{"formula": "Nb5Ti5As6", "sg": "Amm2", "xc": "r²SCAN", "volume-normalised absorption cross-section of a small spherical particle in water over 400–700 nm [μm²/μm³]": 14, "volume-normalised absorption cross-section of a small spherical particle in water over 700–1350 nm [μm²/μm³]": 3.9}
{"formula": "Y2MgPd2", "sg": "Immm", "xc": "r²SCAN", "volume-normalised absorption cross-section of a small spherical particle in water over 400–700 nm [μm²/μm³]": 28, "volume-normalised absorption cross-section of a small spherical particle in water over 700–1350 nm [μm²/μm³]": 5.7}